DFT results

HSE06 at r²SCAN's lattice run on hexagonal La2O3 [P-3m1], (N_O–v_La) defect complex, charge state +4, 4-fold coordinated O site, C1 symmetry finished: interatomic distance d_N–O from the defect N, averaged over 3 adjacent O atoms = 1.242 Å